Calculated properties

crystal & system & theory & remark & peak energy of the O K-edge absorption (5th of 5 peaks) [eV] \\
\hline
amorphous indium gallium zinc oxide with an atomic ratio of In:Ga:Zn = 10:1:1 & O atom (neighbours Ga at 2.03 Å (which has 5 O), In at 2.11 Å (6 O), In at 2.16 Å (6 O)), lower-energy rearrangement of defect-free quenched sample 6, with a broadening of 1 eV, photon energies calibrated to the peak measured for ZnO & r2SCAN with a full core hole & such values missed their lab check; a learned potential made the glass & 546.3 \\
indium gallium oxide (amorphous, 3 In per 1 Ga) & O atom (neighbours In at 2.06 Å (which has 5 O), In at 2.09 Å (4 O), In at 2.14 Å (6 O); 3.53 Å from the defect) at an O vacancy (charge +2; the missing O was bonded to 3 In; nearest metals In at 2.5 Å, In at 2.6 Å, In at 2.9 Å, Ga at 3.1 Å and In at 3.2 Å), 1 eV broadening, energies calibrated against the measured ZnO peak & LAK with a full core hole on r2SCAN geometries & such values missed their lab check; a learned potential made the glass; includes a lasting rearrangement of the glass & 546.5 \\
amorphous InGaZnO$_4$ quenched at 270 K/ps & O atom (neighbours Zn at 1.93 Å (which has 4 O), Zn at 2.09 Å (4 O), In at 2.18 Å (4 O), In at 2.23 Å (6 O); 3.15 Å from the defect) at an O vacancy (charge 0; the missing O was bonded to 2 In and 1 Ga; nearest metals In at 1.7 Å, In at 1.8 Å, Ga at 2.4 Å, Ga at 3.5 Å and In at 3.7 Å), 1 eV broadening, energies calibrated against the measured ZnO peak & r2SCAN with half a core hole & such values missed their lab check; a learned potential made the glass; includes a lasting rearrangement of the glass & 545.0 \\